DFT results

| Compound | Symmetry | Case | Functional | Remark | Result |
|---|---|---|---|---|---|
| low quartz (silicon(IV) oxide) | - | Ga–K complex (Ga(Si)–K(i)), charge +1, spin 1/2, about C1 symmetry, nucleus: O with 2 Si at 1.60 to 1.63 Å, 2.52 Å from the atom with the most spin | DD-PBE0 on HSE06 geometries | HSE06, which gave the structure, may spread the hole too far | ¹⁷O isotropic hyperfine coupling constant -17.2 MHz; anisotropic ¹⁷O hyperfine coupling constant b (A∥ = a + 2b) -9.22 MHz; ¹⁷O nuclear quadrupole coupling e²Qq/h -5.21 MHz; local spin population from Voronoi analysis 0.047 electrons |
| bare Ru(10-10) following fluorine adsorption, 1.1 × 10¹⁴ cm⁻² F added | - | reaction 1/2 F2(g) → F(surface), 0.92 nm² cell | r2SCAN+rVV10 | this method missed its lab check; r2SCAN+rVV10's magnetism here may be an artefact | integral reaction energy at this coverage, averaged from zero coverage -3.56 eV |
| the second intermediate in the aqueous cleavage of the Si-N bond of SiF3-N(SiH3)2 (a cluster model of silicon nitride) by acid hydrolysis with H3O⁺ | - | 4 further explicit waters, etchant at 1 mol/L, associative path; at this point: adduct | B3LYP-D4/C-PCM | - | Si–N_LG distance (LG: leaving group) 1.993 Å; new Si–O bond length 1.651 Å; angle between the newly formed bond and the leaving-group bond 88 ° |
| cubic boron nitride | #216 | B antisite on the N site, net spin 0 μB at charge +4 and 1 μB at charge +3 | HISS | one charge is never the lowest (negative U); an unsure charge correction; this method missed its lab check | (4+/3+) defect level above the top of the valence band 1.18 eV; (4+/3+) defect level below the bottom of the conduction band 5.47 eV |
| gas-phase dissociative ionization e⁻ + CrCp(OH) → Cr(OH) + Cp⁺ + 2 e⁻ | - | - | ωB97M-V//ωB97X-D3(BJ) | not checked against measurements; unsure, as CCSD(T) disagrees | E_th (thermochemical, 0 K) 11.61 eV |
| AlN(10-10), with one NH2 on each top Al and one H on each top N | - | etch step *Al + *NH2 + HF(g) + NH3(g) → *Al-F + NH3(g) + NH3(g) (HF turning NH2 into NH3, with NH3 as the proton's relay), 0.93 nm² cell | r2SCAN+rVV10 | - | highest occupied orbital energy of the initial slab on the absolute vacuum scale -5.28 eV; lowest unoccupied level of the slab relative to the vacuum level before reaction -1.13 eV; slab HOMO energy vs. vacuum after reaction, with any gas-phase product removed -5.55 eV; E_LUMO − E_vac of the slab (after the step, any gaseous product desorbed) -1.38 eV |
| In-Ga-Zn oxide (amorphous, 1:1:4 metal atomic ratio) | - | O atom (bonded to 1 Ga and 3 Zn; 3.98 Å from the defect) at interstitial H (charge +1; as a hydroxyl; nearest metals Zn at 2.4 Å, Ga at 2.4 Å, Zn at 2.6 Å, In at 2.7 Å and Ga at 3.3 Å) | LAK on r2SCAN geometries | such values missed their lab check; a learned potential made the glass; includes a lasting rearrangement of the glass; the sign means little, as η is near 1 | oxygen-17 quadrupolar coupling C_Q 1.78 MHz |
| a-GaZnO (Ga:Zn = 2:1) | - | O atom (bonded to 3 Ga at 1.83 to 1.99 Å), defect-free, quenched sample 4 | r2SCAN meta-GGA | such values missed their lab check; a learned potential made the glass | oxygen-17 quadrupolar coupling C_Q 5.58 MHz; asymmetry parameter η of the electric field gradient tensor 0.16 |
| reaction C6H6* → cyclo[CCHCHCHCHCH]* + H* on Mo/Si-terminated tetragonal MoSi2(110) | - | - | RPBE//rev-vdW-DF2 | the reactant is unbound in this method, so this means little | forward activation barrier from the adsorbed reactant 1.22 eV |
| reactant complex of the gas-phase ligand exchange Cu(acac)2 + Al(CH3)3 → Cu(acac)(CH3) + Al(acac)(CH3)2 | - | doublet; acac: acetylacetonate | PBE0-D3(BJ)//ωB97X-D3(BJ) | not checked against measurements | ΔH_298 with respect to the isolated reactants -88.6 kJ/mol |
| the aqueous cleavage of the Mo-O bond of MoO2(OH)-OMoO2OH (a cluster model of MoO3) by H2PO4⁻ | - | 3 further explicit waters, etchant at 1 mol/L, a path on which the metal first binds the new group | ωB97M-V/C-PCM//B3LYP-D4 | this method missed its lab check; the metal has fewer neighbors than in many solids, so may react far more easily than its film; the metal may hold too few waters; ωB97M-V's barriers on metals are below measured ones; forms with a further bridge, which can be much lower, were left out | Gibbs energy of activation at 25 °C taken as the largest increase from the reactants or any preceding minimum 34.6 kJ/mol; common logarithm of the transition-state theory (TST) rate per bond per second in 1 molar etchant at 25 °C 6.7 |
| rutile TiO2 with 3 Sb for Ti and 1 Li for Ti in 16 formula units | - | lowest arrangement found, stress-free, space group C2, the ideal rutile cell's axes a ≤ b | PBEsol on r2SCAN+rVV10 geometries | not checked against measurements; the rutile cell can't hold a distortion that may lower it | ⟨Z*_aa⟩ of Ti 5.62 e; average Born effective charge of Ti along the b axis 5.71 e; mean Z*_cc(Ti) 7.07 e; ⟨Z*_aa⟩ of Sb 5.79 e; average Born effective charge of Sb along the b axis 5.69 e; mean Z*_cc(Sb) 5.46 e |
| bixbyite In2O3 | Ia-3 | Mo on In's site next to a vacancy of In, charge +1, spin 1/2, on the In site with 6 O at a mean 2.18 Å and the In site with 6 O at a mean 2.19 Å, about C1 symmetry | DD-PBE0 on HSE06 geometries | this charge is never the stable one | sum of In atomic spin populations -0.02 electrons; sum of Mo atomic spin populations 0.00 electrons; sum of O atomic spin populations 1.02 electrons |
| adsorbate-free W(110) | - | O atom (in CO; bonded to C, and to W of the surface) of the adsorbed product of the step Ni(CO)4 → Ni(CO)3* + CO*, coverage 0.88 per nm² | r2SCAN ΔSCF on r2SCAN+rVV10 geometries | its lab check passed, but had no case like this; the product may have lower forms | binding energy of the O 1s photoemission line (zero at the Fermi level, calibrated using one measured line) 530.99 eV |
| bare Ge(100), with buckled dimers (p(2×2)) | - | band of the symmetric C-H stretch of CH2 bonded to C and N (the higher in wavenumber of 2 such; 2 modes per cell) at the reacting site after the step Hf(NEtMe)4 → Hf(NEtMe)3* + NEtMe*, 1.3 nm² cell | DFT (PBEsol) | another conformer than in r2SCAN+rVV10; the product may have lower forms | average length of the stretching bonds 1.110 Å |
| α-Al2O3(0001) (hydroxylated, bridging OH: 15.3 nm⁻²) | - | band of the antisymmetric Mo-F stretch of F bonded to Mo (3 modes per cell) at the reacting site before the step O-MoF5* + H2O → O-MoF4(OH)* + HF (earlier: MoF6 binds at O-H and loses F as HF), 1.4 nm² cell | DFT (PBEsol) | such values missed their lab check in r2SCAN+rVV10; less sure, as it couples to atoms that were held | harmonic vibrational frequency (intensity-weighted average) 605 cm^-1 |
| Y2O3 in the amorphous state | - | reaction Y-O + HBr → Y-Br + H-O of one molecule with one Y-O bond, at one 2.28 Å bond picked for a low transition state and for a low product, with the attacked Y bonded to 5 O, and the leaving O to 4 Y at angles of 92°, 92° and 132° to the bond | PBE0-D3(BJ) on r2SCAN+rVV10 geometries | a learned potential made the glass | theoretical E_g(Γ) before the molecule arrives 6.05 eV |
| the gas-phase abstraction Al(CH3)2Cl + CF3 → Al(CH2)(CH3)Cl + CHF3 | - | - | transition-state theory with Eckart tunneling on ωB97M-V//ωB97X-D3(BJ) | - | log10 k at 100 °C (high-pressure limit, k in cm³ molecule⁻¹ s⁻¹) -18.5; log10 k at 200 °C (high-pressure limit, k in cm³ molecule⁻¹ s⁻¹) -17.8; log10 k at 300 °C (high-pressure limit, k in cm³ molecule⁻¹ s⁻¹) -17.2; log10 k at 400 °C (high-pressure limit, k in cm³ molecule⁻¹ s⁻¹) -16.8 |
| In-Ga-Zn oxide (amorphous, 4:1:1 metal atomic ratio) | - | O atom (bonded to 3 In and 1 Ga; 2.73 Å from the defect) at an O vacancy holding one H (charge -1; as H on metal; the missing O was bonded to 2 In, 1 Ga and 1 Zn; nearest metals Zn at 2.0 Å, In at 2.2 Å, In at 2.3 Å, Ga at 2.5 Å and Ga at 3.3 Å) | HSE06 on r2SCAN geometries | such values missed their lab check; a learned potential made the glass; it may ionize in a larger cell; metals trap two of the electrons, and in HSE06 such forms are almost never as stable as charge +1 | oxygen-17 quadrupolar coupling C_Q 2.59 MHz |
| In-Ga-Zn oxide (amorphous, 1:3:6 metal atomic ratio) | - | O atom (bonded to 2 Ga and 1 Zn; 3.86 Å from the defect) at an O vacancy (charge +2; the missing O was bonded to 4 Zn; nearest metals Zn at 2.4 Å, Zn at 2.8 Å, Zn at 3.0 Å, Zn at 3.1 Å and Ga at 3.6 Å) | LAK on r2SCAN geometries | such values missed their lab check; a learned potential made the glass; includes a lasting rearrangement of the glass | oxygen-17 quadrupolar coupling C_Q -4.94 MHz |
| S replacing O near the interface of amorphous HfO2 on a single MoS2 layer | - | 6.0 Å into the amorphous HfO2 from interface 1, at a site bonded to 3 Hf | r2SCAN+rVV10 | one site in one model; the same calculation in HSE06 missed its lab check | effective correlation energy U_eff at charge state +1 -0.94 eV |
| V_O near the Al2O3/Ge(001) interface | - | 0.6 Å into the amorphous Al2O3 from interface 2, the lower (001) face of Ge against Al2O3, at a site bonded to 1 Al + 2 Ge, Fermi level at the VBM of Ge, against O2 molecules | r2SCAN meta-GGA | one site in one model; includes a wider rearrangement of the stack; not converged with the cell's size; not checked against measurements | formation energy for a defect charge of -2 4.93 eV |
| Zr in fcc Cu: grain-boundary diffusion, Σ9 (221)[1-10] symmetric tilt | - | - | r2SCAN meta-GGA | this method missed its lab check | migration barrier of the Zr_Cu–V_Cu complex in the [1-10] direction 0.92 eV; activation energy for migration of the Zr interstitial or interstitialcy along [11-4] 1.15 eV |
| CH3CH2CH2C adsorbed on the Al/Cu-terminated (001) surface of η2-CuAl, indexed with b < c < a | - | - | rev-vdW-DF2 | - | nearest-neighbour C_ads–Al_surf distance 1.95 Å; nearest-neighbour C_ads–Cu_surf distance 2.20 Å; largest C-C bond length inside the adsorbate 1.54 Å |
| the sublimation Ga2(C5H12N3)2(NMe2)4(s) → Ga2(C5H12N3)2(NMe2)4(g) (C5H12N3 has SMILES CN(C)C(=[N-])N(C)C) | - | molecular crystal, space group P-1, 2 formula units per primitive cell, hypothetical packing copied from the Al analogue, an ordered model of a disordered crystal | PBE0-D4//rev-vdW-DF2 | the same calculation in rev-vdW-DF2 missed its lab check on differences between like compounds | static sublimation energy without vibrational contributions 126.9 kJ/mol; ΔH_subl at 298 K (est., static energy less 2RT) 122.0 kJ/mol; D4 London dispersion contribution to the sublimation energy (no vibrations) 147.8 kJ/mol |
| monoclinic HfO2 | P21/c | Tc on Hf's site, charge -2, spin 1/2, about C1 symmetry, nucleus: O with 2 Hf at 1.98 to 2.08 Å and 1 Tc at 2.08 Å, 2.08 Å from the atom with the most spin | HSE06 hybrid DFT | - | ¹⁷O isotropic hyperfine coupling constant 2.42 MHz; anisotropic ¹⁷O hyperfine coupling constant b (A∥ = a + 2b) -2.80 MHz; ¹⁷O nuclear quadrupole coupling e²Qq/h -1.59 MHz; η_Q 0.58; local spin population from Voronoi analysis 0.024 electrons; net p-electron spin within the atom's projector augmented-wave sphere 0.005 electrons |
| a-InGaO (In:Ga = 1:1) | - | Ga atom (bonded to 5 O at 1.86 to 2.25 Å), defect-free, quenched sample 6 | HSE06 on r2SCAN geometries | such values missed their lab check; a learned potential made the glass | ⁷¹Ga C_Q -16.3 MHz |
| tetragonal ordered In0.5Al0.5P | #115 | As in an interstitial position | r2SCAN meta-GGA | - | nearest-neighbor As-P distance (charge state +3) 2.41 Å; nearest-neighbor As-P distance (charge state +1) 2.31 Å; nearest-neighbor As-P distance (charge state 0) 2.29 Å; nearest-neighbor As-Al distance (charge state -1) 2.31 Å |
| HfZrO4 | Pc | Mn on Hf's site, polar orthorhombic phase, Hf and Zr in alternate (001) planes, charge +1, spin 2, about C1 symmetry, nucleus: Zr with 7 O at 2.02 to 2.33 Å, 3.28 Å from the atom with the most spin | r2SCAN on HSE06 geometries | a state with opposed spins is lower; the ground state is unsure | local spin population from Voronoi analysis 0.004 electrons |
| product adduct in the gas-phase ligand-exchange reaction of WH2(O)F2 with BH3 to give WH3(O)F and BH2F | - | singlet | r2SCAN-D4//ωB97X-D3(BJ) (ωB97X-V for some structures) | not checked against measurements | ΔH_298 with respect to the isolated reactants -115.9 kJ/mol |
| TiN | Fm-3m | Cd migration by the interstitial mechanism | RPBE on r2SCAN geometries | not checked against measurements | migration energy for three-dimensional diffusion 0.50 eV; highest saddle-point energy along the Cd diffusion path relative to bulk Cd 14.16 eV |
| hexagonal vanadium disilicide | #180 | F bound to the V vacancy, F next to 3 Si | r2SCAN meta-GGA | - | F Bader charge -0.96 e; Bader atomic volume of fluorine 9.5 Å³ |